Calculated properties

| crystal | functional | remark | activation energy Ea (reference: reactants adsorbed separately) [eV] |
|---|---|---|---|
| reaction Mo(C6H6)* + O* → Mo(cyclo[CCHCHCHCHCH])* + OH* on Mo(321) | optB88-vdW//rev-vdW-DF2 | the same calculation in rev-vdW-DF2 missed its lab check; the barrier may be far too high, as the path may not begin at the reactant's lowest pose | 1.43 |
| reaction CH2CHCHCH* + O* → CHCHCHCH* + OH* on the Ru(0001) surface | rev-vdW-DF2 | this method missed its lab check | 1.55 |